First-principles data

At the rev-vdW-DF2 level, OSiO surface species on a NbSi2(10-12) slab with silicon termination shows a net Bader charge of the adsorbate of -1.81 e, a work function change upon adsorption at one adsorbate per 1.53 nm² of -0.14 eV and a highest-frequency harmonic mode of the adsorbate of 653 cm-1.
According to ωB97M-V//ωB97X-D3(BJ), gaseous CoF(CO)2 (name: dicarbonylfluorocobalt) has a spin multiplicity of the ground state of 3.
At the DD-RSH-CAM level, a K_i center in alpha-SnO (P4/nmm) shows a nearest-neighbor K-O distance (charge state +1) of 2.54 Å.
At the PBEsol ΔSCF on r²SCAN+rVV10 geometries level, a surface O atom (bonded to Si, and to S of the adsorbate; 1.2 Å below the adsorbate-free surface's top heavy atom) beside adsorbed atomic S on (101) surface of α-cristobalite SiO2 with a single-silanol density of 4.9 nm⁻² (adsorbate coverage of 0.61 per nm²) (remark: its lab check passed, but had no case like this; at best metastable, as a reacted form is lower; a bond of the surface opens) shows an O 1s binding energy (referenced to the vacuum level of the adsorbate-free surface, calibrated to one measured line) of 538.11 eV and a XPS chemical shift of O 1s from the substrate component of 0.16 eV.
According to scalar-relativistic r²SCAN, a neutral Tc atom interacting with a neutral Te atom in vacuum (vs. Ecm, classical scattering on the repulsive part of V(r), lowest state found) (remark: not checked against measurements) has a transport cross section at 100 eV of 5.47 Å², a transport cross section at 300 eV of 3.49 Å², a transport cross section at 1000 eV of 1.92 Å² and a transport cross section at 3000 eV of 1.05 Å².
According to DD-r²SCAN, O on N's site next to P on Si's site in beta-Si3N4 (P63/m) (in its lowest form at each charge) (remark: the pair may not be bound; not checked against measurements) has a relaxation volume of the defect with charge +2, electron chemical potential at the VBM of -3.1 Å³, a relaxation volume (charge state +2, electron reservoir at the CBM) of 1.4 Å³, a dE_f/dε_∥ ((001) biaxial strain, tension positive, charge state +2, EF = E_VBM) of 57 meV/%, a dE_f/dε for uniaxial stress ∥ [100] (ε > 0 in tension, q = +2, EF = E_VBM, min. over orientations) of 3 meV/% and a formation energy change per unit tensile strain under [100] uniaxial stress, highest value over orientations, q = +2, EF at the valence band maximum of 25 meV/%.
At the transition-state theory on CCSD(T)//PBE0-D3(BJ) level, the gas-phase reaction TiCp(NMe2)3 + SiH4 → TiCpH(NMe2)2 + SiH3(NMe2) (remark: not checked against measurements; a lower saddle may have been missed) shows a base-10 logarithm of the per-molecule reaction rate in s⁻¹ at 200 °C and p(co-reactant) = 100 Pa of -8.5, a base-10 logarithm of the per-molecule reaction rate in s⁻¹ at 300 °C and p(co-reactant) = 100 Pa of -6.8 and a base-10 logarithm of the per-molecule reaction rate in s⁻¹ at 400 °C and p(co-reactant) = 100 Pa of -5.6.
At the PBE0-D3(BJ)//ωB97X-D3(BJ) level, the gas-phase dissociative electron attachment e⁻ + GaMe2(dmp) → GaMe2 + dmp⁻ (dmp: 3-dimethylaminopropyl) (remark: not checked against measurements) shows a thermodynamic threshold energy at 0 K of 3.79 eV.